Simulation summary

| Formula | Symmetry | System | Method | Remark | Result |
|---|---|---|---|---|---|
| ZnCr2O4 | I41/amd | neutral Cr vacancy, 28-atom cell | r²SCAN+rVV10 | - | total magnetic moment per cell 2 μB; largest on-site spin moment 2.406 μB |
| Na3BN2 | P21/c | neutral Na vacancy (11-fold site), 24-atom cell | DFT (PBE) | doubtful | total magnetic moment per cell 0.999 μB |
| wurtzite AlAs | P6₃mc, hexagonal | neutral V_As center, simulation box of 48 atoms | PBE+D3(BJ) | - | total magnetic moment per cell 0.999 μB; largest on-site spin moment 0.115 μB |
| ilmenite-type LiNbO₃ | R3̄, rhombohedral | F_O center, 1 of 24 replaced | DFT (PBE) | - | total magnetic moment per cell 1 μB; largest on-site spin moment 0.356 μB |
| trigonal YScGaN₃ | P3m1, trigonal | Zn_Ga center, 1 of 4 replaced | DFT-LDA | doubtful | total magnetic moment per cell 0.295 μB; largest on-site spin moment 0.027 μB |
| wurtzite CdTe | P6₃mc, hexagonal | Bi_Te center, doped with 5.56% bismuth and biaxially strained by -3% in the (0001) plane | DFT (PBE) | doubtful | total magnetic moment per cell 0.499 μB; largest on-site spin moment 0.109 μB |
| Ba3TiO5 | I4/mcm | neutral Ba vacancy (10-fold site), 36-atom cell | DFT-LDA | - | total magnetic moment per cell 2 μB; largest on-site spin moment 0.438 μB |
| SrTaNO2 | C2/m | neutral Ta vacancy (site 2 of 3), 40-atom cell | r2SCAN meta-GGA | doubtful | total magnetic moment per cell 5 μB |
| monoclinic ordered Mg₀.₅Zn₀.₅O | C2/m, monoclinic | P_O center (next to 3 Mg and 3 Zn), 1 of 16 replaced | DFT-LDA | - | total magnetic moment per cell 1 μB; largest on-site spin moment 0.460 μB |
| orthorhombic ordered Zr₀.₂₅Ti₀.₇₅O₂ | C222, orthorhombic | neutral Hᵢ center, simulation box of 36 atoms | DFT (PBE) | doubtful | total magnetic moment per cell 0.333 μB; largest on-site spin moment 0.046 μB |
| tetragonal ordered Hf₀.₅Zr₀.₅Se₂ | I4̄m2, tetragonal | neutral V_Hf center, simulation box of 30 atoms | DFT (PBEsol) | doubtful | total magnetic moment per cell 0.187 μB; largest on-site spin moment 0.017 μB |
| AlN | Fm-3m | Pb substituting for Al, 1 in 27 | DFT-LDA | doubtful | total magnetic moment per cell 0.000 μB; largest on-site spin moment 0.000 μB |
| rhombohedral PbSi₄C₅ | R3m, rhombohedral | B_C center (site 3 of 5), 1 of 15 replaced | DFT (PBE) | doubtful | total magnetic moment per cell 0.120 μB; largest on-site spin moment 0.022 μB |
| rhombohedral B₆P | R3̄m, rhombohedral | neutral V_B center (next to 5 B and 1 P), simulation box of 28 atoms | DFT (PBEsol) | doubtful | total magnetic moment per cell 0.007 μB; largest on-site spin moment 0.001 μB |
| Ba3Ti2O7 | Fmm2 | H substituting for O (site 3 of 3), 1 in 14 | r2SCAN meta-GGA | doubtful: the moment doesn't fit the electron count, so bands are partly filled on this k-mesh | total magnetic moment per cell 0.749 μB; largest on-site spin moment 0.206 μB |
| tetragonal ordered In₀.₅Al₀.₅N | I4̄2d, tetragonal | neutral V_Al center, simulation box of 32 atoms | DFT-LDA | - | total magnetic moment per cell 3 μB; largest on-site spin moment 0.706 μB |